Simulation summary

Crystal; Space group; Case; Method; Remark; Calculated energy band gap [eV]; observed
CsK2Br3; Immm; -; TASK; -; 7.75; -
In3GaSe3S; P1; -; rev-vdW-DF2; -; 0.36; -
Cs₅CuBi₂; R3̄m, No. 166; (101̄0) face, 5.6 Å thin film; r²SCAN; doubtful: the gap is so narrow that the bands may be crossed or inverted; 0.08; -
YAgSTe; C2/m; -; HSE; -; 2.23; -
TiNbO₄; Pmma, No. 51; (100) face, 3.9 Å thin film; PBEsol+DMFT; -; 0.00; -
LaCoNiP2; I-4m2; (100) surface, 7.6 Å film; PBEsol+DMFT; -; 0.00; -
TiMo2W3PtAl; P1; -; HSE; -; 0.00; -
TiPtPdAu; I4̄m2, No. 119; -; LDA; -; 0.00; -
DyNiSb₂; P4/nmm, No. 129; (100) face, 4.3 Å thin film; PBEsol+DMFT; 4f levels left out; 0.00; -
La₂Ag₂O₅; C2/m, No. 12; -; HSE; -; 0.00; -
Cu₃Sn; P6₃/mmc, No. 194; (112̄0) face, 13.7 Å thin film; HSE; -; 0.00; bulk Cu3Sn (phase not stated): band gap = 0 eV (a metal, no gap)
SrCaZnAs2; Cmc21; (100) surface, 8.5 Å film; HSE; -; 1.11; -
RaMg₂S₃; Immm, No. 71; (010) face, 7.8 Å thin film; HSE; -; 2.86; -
TlNiO₃; Pnma, No. 62; (001) face, 10.4 Å thin film; HISS; doubtful; 0.68; -
InGa₄As₂Sb₃; I4̄m2, No. 119; (100) face, 8.5 Å thin film; TM; -; 0.42; -
Fr2NiCl6; Fm-3m; (110) surface, 10.9 Å film; HISS+SOC; -; 2.43; -
Ti₈Ta; I4/mmm, No. 139; -; HSE; -; 0.00; -
HfZrCuSi₄; Cmcm, No. 63; (001) face, 7.3 Å thin film; HISS; -; 0.00; -
Sr₆Hg₄Sn₃Ge; C2, No. 5; -; r²SCAN; -; 0.00; -
BaMgGa3; I-4m2; (100) surface, 6.8 Å film; HSE; -; 0.00; -
ScAsS4; P-1; -; sX-LDA; -; 1.91; -
SrSeO3; P21/m; (001) surface, 6.2 Å film; HSE; -; 5.60; -
La₂AgSn₂; -; (100) film, about 8 Å thick, orientation given in the ordered crystal's axes, with yttrium in place of the outermost lanthanum; GGA-PBEsol; -; 0.00; -
Sc₂Te₃; R3̄, No. 148; (112̄0) face, 3.5 Å thin film; GGA-PBEsol; -; 0.79; -
HgZn₂Se₂Te; P3m1, No. 156; (112̄0) face, 6.3 Å thin film; HSE; -; 2.13; -
Pd₂Au₈Al; C2/m, No. 12; -; HSE; -; 0.00; -
La₃RhSe₂; I4/mmm, No. 139; (110) face, 12.1 Å thin film; r2SCAN+SOC; -; 0.00; -
BaVAsO6; P312; (11-20) surface, 5.0 Å film; HISS; -; 5.60; -
Ta₃Au₂; I4/mmm, No. 139; (001) face, 15.2 Å thin film; HSE; -; 0.00; -
Nb₃B₂; P4/mbm, No. 127; -; HISS; -; 0.00; band gap = 0 eV (metallic, no gap)
MgHg₂SeTe₂; Cm, No. 8; (010) face, 9.0 Å thin film; HSE; -; 1.90; -
Ba₂AgSbO₆; I4/m, No. 87; -; PBEsol+D3(BJ); -; 0.71; -